Task: estimate the HSE result for monoclinic (P21/c) HfO2 with La on 12.5% of cation sites and F on 6.25% of anion sites (stress-free, one quasi-random Hf28La4O60F4 cell) (remark: not checked against measurements).
Answer: direction-averaged optical permittivity 4.12

Task: estimate the GGA-PBEsol result for monoclinic (P21/c) Hf0.5Zr0.5O2 with Si on 3.12% of the cation sites and Ce on 3.12% of the cation sites (stress-free, one quasi-random Hf15Zr15SiCeO64 cell) (remark: not checked against measurements).
Answer: direction-averaged optical permittivity 5.13

Task: estimate the HSE result for P21/c Hf0.75Zr0.25O2 with 6.25% of the cations replaced by Ca, charge-balanced by O vacancies at 3.12% site concentration (stress-free, one quasi-random Hf23Zr7Ca2O62 cell) (remark: not checked against measurements).
Answer: direction-averaged optical permittivity 4.21

Task: estimate the r²SCAN result for P42/nmc Ce:ZrO2 (12.5% Ce on the cation sublattice, dopants filling adjacent (100) cation planes in sequence, indexed in the polar-phase cell) (stress-free, Zr28Ce4O64 cell) (remark: not checked against measurements).
Answer: direction-averaged optical permittivity 5.32